First-principles data

second transition state in the aqueous cleavage of the Ge-H bond of Ge(SiH3)2F-H (a cluster model of SiGe) by water, 3 further explicit waters, in pure water, associative path; at this point: Ge-H breaks and 4 H transfers; B3LYP-D4/C-PCM; Ge–H(leaving group) distance: 1.842 Å; absolute value of the imaginary frequency: 914 cm⁻¹
a-InGaZnO4 at a low density of 5.53 g/cm³, O atom (bonded to 3 In; 2.88 Å from the defect) at interstitial H (charge -1; as H on metal; nearest metals In at 1.8 Å, In at 2.3 Å, Ga at 3.2 Å, Zn at 3.5 Å and Ga at 3.5 Å); HSE06 on r2SCAN geometries (remark: such values missed their lab check; a learned potential made the glass; usually not the lowest form at this charge); ¹⁷O quadrupolar coupling constant C_Q: 5.49 MHz
an isolated pair of neutral Ru and Sn atoms, lowest electronic state found, classical scattering by the repulsive part of the potential, by centre-of-mass energy; scalar-relativistic r2SCAN (remark: not checked against measurements); diffusion cross section at 100 eV: 5.27 Å²; diffusion cross section at 300 eV: 3.39 Å²; diffusion cross section at 1000 eV: 1.89 Å²; diffusion cross section at 3000 eV: 1.04 Å²
a-In–Ga–Zn–O with cation ratio In:Ga:Zn = 2:1:1, O atom (bonded to 3 In; 3.22 Å from the defect) at interstitial H (charge +1; as a hydroxyl; nearest metals Zn at 2.5 Å, In at 2.7 Å, In at 2.8 Å, In at 3.2 Å and In at 3.2 Å); HSE06 on r2SCAN geometries (remark: such values missed their lab check; a learned potential made the glass); ¹⁷O quadrupolar coupling constant C_Q: 6.49 MHz
reaction GeClBr3(g) → GeBr3(g) + Cl(g); r2SCAN-D4//ωB97X-D3(BJ) (remark: not checked against measurements); energy required to break the bond at T = 0 K: 3.54 eV
α-Al2O3 (R-3c), N at an interstitial site, charge +1, spin 1, about C1 symmetry, nucleus: O with 4 Al at 1.84 to 2.01 Å, 2.57 Å from the atom with the most spin; r2SCAN on HSE06 geometries (remark: a lower, rearranged state exists; the ground state is unsure; in a test radical the isotropic part was over 25% off the all-electron value); isotropic part of the ¹⁷O hyperfine tensor: -7.61 MHz; b(¹⁷O) in A∥ = a + 2b: -3.69 MHz
two paired substitutional Sc on Al sites at the 180° domain boundary on the (10-10) plane in wurtzite AlN, the zigzag inversion boundary IDB*, charge 0, defect at (0.333, 0.667, 0) and (-0.667, -0.333, 0) of the non-polar parent's cell, one defect per 185 Å² of wall; r2SCAN+rVV10 (remark: not checked against measurements); binding energy between defect and domain wall, Eb > 0 for attraction: 0.074 eV; magnitude of the defect energy difference between the two domains: 0.000 eV
diamond-cubic Ge (Fd-3m), Sb–vacancy pair (E center), net spin 2 μB at charge -1 and 1 μB at charge -2; HSE06 (remark: the spin is unsure; depends on the cell's size); mass-weighted lattice relaxation ΔQ between the -1 and -2 charge states: 2.06 amu^½ Å; max. atomic displacement, -1/-2: 0.09 Å
reaction H2O* + I* → HI* + OH* on the Mo(111) surface; rev-vdW-DF2 (remark: this method missed its lab check); ΔE‡ from the separately adsorbed reactants: 1.53 eV
thermal ALD of Co on Co(0001) from Co(CO)3(NO), then HCOOH, doses: 10 Pa for 2 s then 100 Pa for 10 s, with 5 s purges; a mean-field microkinetic model on optB88-vdW//rev-vdW-DF2 (worse than guessing on published processes) (remark: this model missed its lab check; the model has no sink for the precursor's carbon, so any that stays limits growth; unlimited, CVD-like growth from an endless supply of gas, with solid CoN (which is unstable to its elements at 300 °C, and so stands for an impure film) favoured; the precursor alone deposits more if its residues can form a compound); net Co deposition per ALD cycle at 400 °C: 1600 atoms/nm²
amorphous Si3N4 with 4.3×10¹⁴ cm⁻² NH2 and 4.3×10¹⁴ cm⁻² NH, (1-ethyl-1,4-cyclohexadiene)(ethylbenzene)ruthenium adsorbed on a full inhibitor layer of butanal (bound by butanal → C4H8O*; 0.9 per nm²), 1.16 nm² cell; transition-state theory on rev-vdW-DF2//r2SCAN+rVV10 (remark: not checked against measurements; one patch of a glass that a learned potential made; the slab has a lower form; with estimated vibrations); Arrhenius Ea for molecular desorption at 250 °C: 0.82 eV; common logarithm of k_des in s⁻¹ for the molecularly adsorbed species leaving intact at 150 °C: 9.2; common logarithm of k_des in s⁻¹ for the molecularly adsorbed species leaving intact at 250 °C: 11.1; common logarithm of k_des in s⁻¹ for the molecularly adsorbed species leaving intact at 350 °C: 12.4
a-In–Ga–Zn–O with cation ratio In:Ga:Zn = 1:3:6, Ga atom (neighbours O at 1.91, 1.92 and 1.93 Å; H at 1.73 Å; nearest metal Zn at 2.61 Å; 1.73 Å from the defect) with the most spin in its sphere at an O vacancy holding one H (charge 0; as H on metal; the missing O was bonded to 2 Ga and 1 Zn; nearest metals Ga at 1.8 Å, Zn at 2.0 Å, Ga at 2.4 Å, Zn at 2.5 Å and Zn at 3.1 Å); HSE06 on r2SCAN geometries (remark: a learned potential made the glass; it may ionize in a larger cell; this form is never the stable one in HSE06); local s spin magnetization inside the PAW sphere: 0.060 electrons; np↑ − np↓ within the atomic PAW sphere: 0.084 electrons; atomic d spin population ρd within the PAW radius: 0.018 electrons
a-In–Ga–Zn–O with cation ratio In:Ga:Zn = 10:1:1, O atom (neighbours Ga at 1.91 Å (which has 3 O), Zn at 2.00 Å (5 O), In at 2.17 Å (5 O), In at 2.33 Å (5 O); 3.26 Å from the defect) at an O vacancy (charge +1; the missing O was bonded to 2 In and 1 Ga; nearest metals Ga at 2.0 Å, In at 2.3 Å, In at 2.7 Å, Zn at 3.6 Å and Ga at 3.8 Å); r2SCAN (remark: not checked against measurements; a learned potential made the glass; this form is never the stable one in HSE06); ¹⁷O isotropic hfcc: -47.3 MHz; oxygen-17 principal hyperfine parameter A of smallest magnitude: -41.4 MHz; ¹⁷O hyperfine coupling Ayy (intermediate-magnitude principal value): -41.6 MHz; largest-magnitude principal component of the oxygen-17 hyperfine interaction: -58.9 MHz
gas-phase reaction [ScEt3]2 → 2 ScEt3; ωB97M-V//PBE0-D3(BJ) (remark: not checked against measurements); dissociation enthalpy at 298 K: 191.1 kJ/mol; Gibbs free energy change of the reaction at 298 K and 1 bar: 132 kJ/mol; Gibbs free energy change of the reaction at 500 K and 1 bar: 90 kJ/mol; Gibbs free energy change of the reaction at 700 K and 1 bar: 50 kJ/mol
V_O defect in the interface region of HfO2 on Si(001), 1.1 Å into the amorphous HfO2 from interface 1, the upper (001) face of Si against HfO2, total charge +1, reaction: H in the O vacancy → the vacancy + H on a nearby anion; r2SCAN (remark: one path at one site in one model; the products have a lower arrangement; not checked against measurements); reverse energy barrier: 1.06 eV; energy of reaction (final minus initial state): 0.45 eV
amorphous indium-gallium oxide (3:1 In:Ga), In atom (neighbours O at 2.06, 2.11, 2.18, 2.26, 2.31 and 2.57 Å; nearest metal In at 3.08 Å; 4.98 Å from the defect) at an O vacancy (charge +1; the missing O was bonded to 1 In and 2 Ga; nearest metals Ga at 1.7 Å, Ga at 2.2 Å, In at 2.2 Å, In at 3.2 Å and Ga at 3.2 Å); LAK on r2SCAN geometries (remark: a learned potential made the glass; this form is never the stable one in HSE06); local s spin magnetization inside the PAW sphere: 0.003 electrons; np↑ − np↓ within the atomic PAW sphere: 0.002 electrons; atomic d spin population ρd within the PAW radius: 0.000 electrons
Cu on W(110)-supported pseudomorphic bilayer Ag (one adatom); r2SCAN+rVV10 (remark: a lower site may have been missed; the added element's arrangement is assumed); energy change on swapping places with a surface atom: -0.353 eV
monoclinic HfO2, Li at an interstitial site, in its lowest form at each charge; DD-r2SCAN (remark: not checked against measurements); relaxation volume in charge state +1 with the Fermi level at the valence band maximum: 2.2 Å³; Ω_rel for q = +1 with EF at the conduction-band minimum: 3.4 Å³; strain derivative of the defect formation energy, dE_f/dε, for biaxial tension in the (001) plane, q = +1, EF at the VBM: -31 meV/%; rate of change of formation energy with axial tensile strain, stress applied along [100] only, charge +1, electron chemical potential at the valence band maximum: -2 meV/%
HfO2/SiO2/Si(001), Si atom (bonded to 2 O at 1.64 to 1.66 Å and 2 Si at 2.30 to 2.33 Å; bonded to the added O; 0.7 Å into the Si from the Si/SiO2 interface at the channel's upper face) at a Si dangling bond (backed by two Si and one O) with added OH (charge 0; 0.2 Å into the amorphous SiO2 from the Si/SiO2 interface at the channel's upper face) in a stack; HSE06 (remark: one small model of the interface); IAO partial charge on Si in the ground state: 1.06 e
ligand-exchange pathway from MoOF4 + AlH3 to MoH(O)F3 + AlH2F in the gas phase; PBE0-D3(BJ)//ωB97X-D3(BJ) (remark: not checked against measurements); reaction enthalpy ΔHr (298 K): -72.4 kJ/mol
gas-phase dissociative ionization e⁻ + SiH2(nBu) → SiH2 + nBu⁺ (rearranged) + 2 e⁻; PBE0-D3(BJ)//ωB97X-D3(BJ) (remark: not checked against measurements); thermodynamic threshold (T = 0 K): 9.79 eV
diamond cubic Si (Fd-3m), interstitial Mo, charge +1, spin 1/2, about C3v symmetry, nucleus: Mo with 10 Si at 2.43 to 2.80 Å, part of the defect and with the most spin; HSE06 (remark: not checked against measurements; sensitive to the k-mesh); CQ(⁹⁵Mo): -1.85 MHz; EFG asymmetry parameter η: 0.00
single Sn_Ru defect on a site 0.8 Å under the stepped (10-15) surface of Ru; BEEF-vdW on rescaled rev-vdW-DF2 geometries (remark: the same calculation in rev-vdW-DF2 missed its lab check on pure metals); substitution energy E_sub (Sn from solid α-Sn, Ru to solid Ru): -1.38 eV; ΔE_seg (this site minus the equivalent site at 3.9 Å depth): -1.98 eV
substitutional Pt at a top-layer Al site of the Al/Rh-terminated RhAl(110) surface; rev-vdW-DF2 (remark: this method missed its lab check on pure metals); ΔE_sub (Pt from Pt(s), Al to Al(s)): 1.97 eV; ΔE_seg (this site minus the equivalent site at 4.3 Å depth): -0.76 eV
ligand-exchange pathway from ZrF4 + Al(CH3)3 to Zr(CH3)F3 + Al(CH3)2F in the gas phase; collision-limit rate theory on r2SCAN-D4//ωB97X-D3(BJ) (remark: not checked against measurements; no saddle was found, and the real rate may be far lower; the pair may be trapped as a complex); log10 of an upper bound on the high-pressure-limit rate coefficient in cm³ molecule⁻¹ s⁻¹ at 100 °C: -10.9; log10 of an upper bound on the high-pressure-limit rate coefficient in cm³ molecule⁻¹ s⁻¹ at 200 °C: -10.3; log10 of an upper bound on the high-pressure-limit rate coefficient in cm³ molecule⁻¹ s⁻¹ at 300 °C: -10.0; log10 of an upper bound on the high-pressure-limit rate coefficient in cm³ molecule⁻¹ s⁻¹ at 400 °C: -9.8
amorphous indium-gallium oxide (1:1 In:Ga), O atom (neighbours Ga at 1.86 Å (which has 4 O), Ga at 1.91 Å (5 O), In at 2.14 Å (5 O); 2.58 Å from the defect) at interstitial H (charge -1; as H on metal; nearest metals In at 1.8 Å, Ga at 2.1 Å, In at 2.3 Å, Ga at 3.3 Å and In at 3.4 Å); r2SCAN (remark: such values missed their lab check; a learned potential made the glass; usually not the lowest form at this charge); ¹⁷O quadrupolar coupling constant C_Q: -3.78 MHz; EFG asymmetry parameter η: 0.58
wurtzite Al0.83Sc0.17N doped with 4.17% Y on the cation sites, stress-free, one quasi-random Al38Sc8Y2N48 cell; PBEsol; static k value perpendicular to the c-axis at fixed strain: 9.51; static dielectric constant along c at fixed strain: 12.03
amorphous SiO2 surface with an OH density of 4.1 nm⁻², reaction O-H* + Mo(NtBu)2(NMe2)2 → O-Mo(NtBu)(NHtBu)(NMe2)2* (Mo(NtBu)2(NMe2)2 = bis(tert-butylimido)bis(dimethylamido)molybdenum), 1.45 nm² cell; r2SCAN+rVV10 (remark: one patch of a glass that a learned potential made; the reference surface relaxed to a lower form; the slab has a lower form); length of the new H-N bond in the product: 1.02 Å; length of the new Mo-O bond in the product: 2.34 Å
the reaction CH2CHCH* → CHCHCH* + H* on Si-terminated C54-TiSi2(111); RPBE//rev-vdW-DF2 (remark: not checked against measurements); ΔE_rxn (species adsorbed separately): 0.06 eV
IrLu3 (Pnma), r2SCAN structure, axes c < a < b; PBEsol; G/A (ballistic) across (111): 0.277 ×10¹⁵ S/m²
model Cu native oxide (Cu2O(100), [μ-OH] = 5.6 nm⁻²) vs. model SiOCH (methylated a-SiO2, [Si-CH3] = 2.8 nm⁻², [OH] = 1.4 nm⁻²), initial uptake of bis(ethylcyclopentadienyl)ruthenium after the inhibitor aniline (100 Pa; a full layer wherever it stays), precursor at 10 Pa; transition-state theory on HSE06-D3(BJ)//r2SCAN+rVV10 (no better than guessing on published processes) (remark: r2SCAN+rVV10 missed its lab check on sticking probabilities; first steps on ideal surfaces, not a film's selectivity; one patch of a glass that a learned potential made; the limits are for a further step that takes 1 s or no time; the slab may have a lower form; this approach missed its lab check on selectivity; uptake on SiOCH is rough; uptake on oxidised Cu is rough); log₁₀ of uptake rate on oxidized Cu over SiOCH (lower limit, 150 °C): -22.0; upper bound of the log10 uptake-rate ratio of oxidised Cu to SiOCH at 150 °C: -18.7
bare Cu(111) surface, reaction HfCp(NMe2)3 → C11H22HfN3* + H* (by C-H scission; HfCp(NMe2)3 = (cyclopentadienyl)tris(dimethylamido)hafnium) at a full inhibitor layer of HCOOH (bound by HCOOH → CHO2* + ½ H2; 6.7 per nm²), less one molecule per cell,, 1.48 nm² cell, gas at 10 Pa; transition-state theory on optB88-vdW//r2SCAN+rVV10 (remark: not checked against measurements; assumes that the H is carried off; with estimated vibrations); log10 of the site-normalised net rate (s⁻¹) at 150 °C, parallel reactions not considered: 4.1; log10 of the site-normalised net rate (s⁻¹) at 250 °C, parallel reactions not considered: 4.1; log10 of the site-normalised net rate (s⁻¹) at 350 °C, parallel reactions not considered: 3.9